Al5PSb4 [Imm2] by PET-MAD-S 1.6 (machine-learned potential) → average volume per atom 27.5 Å³ per atom
D019 MoCo3, Cd incorporated on the Mo sublattice, 1 in 6 by DFT-PBEsol → substitutional energy 2.29 eV